{"compound": "VReSe₂S₂", "system": "freestanding sheet", "method": "MS2", "remark": "doubtful: it includes the strain energy of another functional's geometry", "E_mix (reference: VReS₄ and VReSe₄ sheets of the same type) [meV per atom]": -0.329}